First-principles data

With HSE06, we obtain for Ag3TeI in Pmmn, orthorhombic a computed least direct gap of 0.86 eV.